- HexSH adsorbed on bare Co(0001), coverage 0.68 per nm², intact: r²SCAN+rVV10 (remark: at best metastable, as a reacted form is lower in r2SCAN+rVV10) shortest S(adsorbate)-Co(surface) bond length 2.21 angstrom, largest-magnitude change in S-C bond length on adsorption (signed) 0.018 angstrom, largest-magnitude change in S-H bond length on adsorption (signed) 0.016 angstrom